Simulation summary

Task: estimate the SCAN result for Li$_2$CoSnS$_4$ (No. 42).
Answer: net magnetic moment 0.0 μB/atom

Q: What does HSEsol give for iron phosphorus trisulfide (No. 12) ((001) biaxial strain, ε = +2.25%)?
A: The net magnetic moment is 0.8 μB/atom.

Task: estimate the DFT (PBE) result for NbWV2O8 (Cmm2).
Answer: net magnetic moment 0.2 μB/atom

Q: What does DFT (PBE) give for MnIrAl2 (P4/mmm)?
A: The net magnetic moment is 0.4 μB/atom.

Task: estimate the DFT (PBEsol) result for TiCo (No. 129).
Answer: net magnetic moment 0.5 μB/atom

Q: What does SCAN give for MoVS$_2$Se$_2$ (No. 187) ((0001) biaxial strain, ε = +1.2%)?
A: The net magnetic moment is 0.2 μB/atom.

Task: estimate the DFT (LDA) result for Li$_2$FeNi$_3$O$_8$ (No. 166).
Answer: net magnetic moment 0.0 μB/atom

Q: What does DFT (PBE) give for infinite-layer CaFeO$_2$ (No. 123)?
A: The net magnetic moment is 0.7 μB/atom.

Task: estimate the revTPSS result for hexagonal FeSe (P63/mmc) (+1.5% biaxial strain in the (0001) plane).
Answer: net magnetic moment 1.3 μB/atom

Task: estimate the DFT (PBE) result for MoAg$_6$ (No. 225) ([111] axis strained by -1.5%, remaining dimensions unchanged).
Answer: net magnetic moment 0.6 μB/atom

Task: estimate the AM05 result for KLaRu2O6 (P4/mmm) (+2.4% shear strain between [110] and [001]) (remark: doubtful).
Answer: net magnetic moment 0.0 μB/atom

Q: What does LDA (VWN) give for CuMnSb (No. 119)?
A: The net magnetic moment is 0.0 μB/atom.

Task: estimate the DFT (PBEsol) result for AuCo$_4$In$_3$ (No. 187) (P = 7.5 GPa).
Answer: net magnetic moment 0.8 μB/atom

Q: What does PBE+D3(BJ) give for VWN$_2$Se$_2$ (No. 123) ((001) biaxial strain, ε = -3%)?
A: The net magnetic moment is 0.0 μB/atom.

Q: What does PBE+U give for BaSrCoO3 (C2/c)?
A: The net magnetic moment is 0.0 μB/atom.

Task: estimate the DFT (r2SCAN) result for NaNiRhF$_6$ (No. 102).
Answer: net magnetic moment 0.2 μB/atom